Task: estimate the r2SCAN+U result for TaNbV₂O₆ [R3].
Answer: net magnetization 0.00 μB per atom